| compound | symmetry | system | method | result |
|---|---|---|---|---|
| NaCl-type SnSe | - | - | HISS | calculated occupied-unoccupied gap 0.079 eV |
| Fe2Co5Si | No. 55 | (100) surface, 12.0 Å film | DFT-r2SCAN | average distance from each atom to its closest neighbor 2.353 Å; geometric slab thickness excluding atomic radii 11.35 Å; shortest interatomic contact 2.281 Å |